Simulation summary

fluorine-passivated Ge(100)-2×1 surface with one fluorine atom on each dimer atom, etch step (*Ge)2(*GeF)GeF + H2O(g) → (*Ge)2(*GeF)Ge(OH) + HF(g) (H2O replacing F), 1.28 nm² supercell / r2SCAN+rVV10 / equilibrium length of the product's new Ge-O bond: 1.77 angstrom